Compound	System	Theory	Remark	Result
bare buckled-dimer Si(100)-p(2×2) surface	band of the antisymmetric C-H stretch of CH3 bonded to N (mixed with the antisymmetric C-H stretch of CH3 bonded to C; the higher in wavenumber of 2 such; 6 modes per cell) at the reacting site after the step Hf(NEtMe)4 → Hf(NEtMe)3* + NEtMe*, cell area 1.2 nm²	rev-vdW-DF2	not checked against measurements; the product may have lower forms	infrared intensity (per cell, field normal to the surface) 14 km/mol
SiO2(101) (α-cristobalite, 4.9 NH2/nm²)	band of the N-H stretch of NH2 bonded to Hf and Si (the lower in wavenumber of 2 such; one mode per cell) at the reacting site after the step N-H* + HfCl4 → N-HfCl3* + HCl, cell area 1.6 nm²	PBEsol	not checked against measurements; one of several forms of this termination; the product may have lower forms	infrared intensity (per cell, field normal to the surface) 0.2 km/mol
hydroxylated (-111) surface of monoclinic HfO2 with 2.3 terminal OH/nm² and 2.3 bridging OH/nm²	band of the bend of OH bonded to two Hf (the 2nd highest in wavenumber of 3 such; one mode per cell) at the reacting site after the step OH* + EtSH → SEt* + H2O, cell area 1.3 nm²	r²SCAN+rVV10	not checked against measurements; the product may have lower forms	infrared intensity (per cell, field normal to the surface) 19 km/mol
clean Ru(0001) surface	band of the antisymmetric Ru-S stretch of S bonded to C and three Ru (one mode per cell) at the reacting site after the step EtSH → SEt* + H* (EtSH dissociates at a bond to H), cell area 1.0 nm²	PBEsol	not checked against measurements; the product may have lower forms	infrared intensity (per cell, field normal to the surface) 0.0 km/mol
β-Si3N4(0001) with 6.0 NH2/nm² and 6.0 NH/nm²	band of the bend of NH bonded to Hf and Si (one mode per cell) at the reacting site after the step N-H* + Hf(MeCp)2Me(OMe) → N-Hf(MeCp)2(OMe)* + CH4, cell area 1.5 nm²	PBEsol	not checked against measurements; the product may have lower forms	infrared intensity (per cell, field normal to the surface) 40 km/mol
ZB ZnS(110) at a coverage of 1 H2S per top-layer Zn (2/3 as H2S*, 1/3 as SH* + H*)	band of the bend of SH bonded to Zn (mixed with the bend of SH bonded to three Zn; one mode per cell), cell area 1.2 nm²	r²SCAN+rVV10	not checked against measurements	infrared intensity (per cell, field normal to the surface) 4.2 km/mol
hydroxyl-terminated α-Al2O3(0001) (15.3 μ-OH/nm²)	band of the bend of OH bonded to two Al (the 2nd highest in wavenumber of 3 such; 2 modes per cell) at the reacting site after the step O-H* + MoF6 → O-MoF5* + HF, cell area 1.4 nm²	PBEsol	not checked against measurements; the product may have lower forms; rough, from few k-points	infrared intensity (per cell, summed over both in-plane directions) 840 km/mol
AlN(0001) with NH2 and NH3 coadsorbed in a 3:1 ratio and occupying all top-layer Al sites	band of the torsion of NH2 bonded to Al (mixed with the wag of NH2 bonded to Al; the lower in wavenumber of 2 such; one mode per cell), cell area 1.0 nm²	PBEsol	not checked against measurements; the slab has an unscreened polarization field	infrared intensity (per cell, field normal to the surface) 4.4 km/mol
hydroxyl-terminated wurtzite-type ZnO(10-10) with 3.0 terminal and 3.0 bridged OH per nm² plus 3.0 coadsorbed H2O per nm²	band of the antisymmetric O-H stretch of hydrogen-bonded OH2 bonded to Zn (4 modes per cell), cell area 1.3 nm²	rev-vdW-DF2	not checked against measurements	infrared intensity (per cell, field normal to the surface) 260 km/mol
GaN(0001) with OH and H2O coadsorbed in a 3:1 ratio and occupying all top-layer Ga sites	band of the bend of OH bonded to Ga (mixed with the wag of OH2 bonded to Ga; the higher in wavenumber of 2 such; 7 modes per cell), cell area 1.0 nm²	r²SCAN+rVV10	not checked against measurements; the slab has an unscreened polarization field	infrared intensity (per cell, field normal to the surface) 77 km/mol
H-covered Ge(111)	band of the Ge-H stretch of GeH bonded to three Ge (one mode per cell) at the reacting site before the step AsH3(g) + H* → AsH2* + H2(g) (at a surface Ge atom), 1.2 nm² cell	PBEsol	not checked against measurements	infrared intensity (per cell, field normal to the surface) 22 km/mol